Crystal & System & Theory & TS distance between the B and Si atoms that become bonded [angstrom] & TS distance between the C and Si atoms that become bonded [angstrom] & TS bond length of the B–C bond that is cleaved [angstrom] & Lower bound on the TS imaginary frequency [cm^-1] \\
\hline
otherwise H-covered Si(001)-2×1 & reaction B(CH3)3(g) → B(CH3)2* + CH3* (dissociative adsorption) at neighbouring atoms of two dimers in one row (bare Si and bare Si), 2.36 nm² cell & r²SCAN+rVV10 & 2.14 & 2.29 & 1.80 & 431 \\